{"formula": "rhombohedral Rb3LaBr6", "sg": "#167", "xc": "r2SCAN meta-GGA", "magnetic moment per atom [μ_B/atom]": 0.00}